Computed values

Task: estimate the LDA result for the (001) surface of ZrTaSi [I4/mmm] (14.6 Å film) (remark: doubtful: it includes the strain energy of another functional's geometry).
Answer: surface energy γ 2.1 J m-2

Task: estimate the r²SCAN+SOC result for a CuLaNiSi2(100) slab [I-4m2] (4.1 Å slab).
Answer: surface energy γ 1.5 J m-2

Task: estimate the HSE06 result for a Mo4NbW(100) slab [Cmm2] (6.3 Å slab) (remark: doubtful: it includes the strain energy of another functional's geometry).
Answer: surface energy γ 3.7 J m-2

Q: What does r²SCAN give for the (100) surface of Ru4Ir4Ni [I4/mmm] (8.0 Å film)?
A: The surface energy γ is 3.2 J m-2.

Q: What does HISS+SOC give for a Ga3Ni2Ru(110) slab [P4/mmm] (8.5 Å slab) (remark: doubtful: it includes the strain energy of another functional's geometry)?
A: The surface energy γ is 1.6 J m-2.

Q: What does PBEsol give for a NOZr3(0001) slab [R-3] (10.4 Å slab)?
A: The surface energy γ is 1.8 J m-2.

Task: estimate the r²SCAN result for an Ag3CaIn(100) slab [I4mm] (10.3 Å slab).
Answer: surface energy γ 0.8 J m-2

Task: estimate the r²SCAN+rVV10 result for a Ni4PtSc5(101) slab [P4/mmm] (9.3 Å slab).
Answer: surface energy γ 2.1 J m-2

Q: What does PBEsol give for the (11-20) surface of MgCdSTe [R3m] (4.3 Å film)?
A: The surface energy γ is 0.3 J m-2.

Task: estimate the HISS result for a gamma-tellurium(IV) oxide(100) slab (8.6 Å slab) (remark: doubtful: it includes the strain energy of another functional's geometry).
Answer: surface energy γ 0.5 J m-2

Q: What does r²SCAN+rVV10 give for a zinc metatitanate(010) slab [Cmc2_1] (13.7 Å slab)?
A: The surface energy γ is 0.8 J m-2.

Q: What does optB86b-vdW give for an In2LaPd4(101) slab [I4/mmm] (13.1 Å slab) (remark: doubtful: it includes the strain energy of another functional's geometry)?
A: The surface energy γ is 1.2 J m-2.

Task: estimate the HSE06 result for a CGeSi2(100) slab [Fmm2] (7.0 Å slab) (remark: doubtful: it includes the strain energy of another functional's geometry).
Answer: surface energy γ 1.2 J m-2

Task: estimate the PBEsol result for a MnP-type rhodium monoarsenide(100) slab (14.1 Å slab).
Answer: surface energy γ 1.8 J m-2

Task: estimate the PBEsol result for the (100) surface of BaCuAs [I41md] (4.4 Å film).
Answer: surface energy γ 0.7 J m-2

Task: estimate the vdW-DF3-opt2 result for an AlMgPt2(100) slab [I4/mmm] (4.1 Å slab) (remark: doubtful: it includes the strain energy of another functional's geometry).
Answer: surface energy γ 1.5 J m-2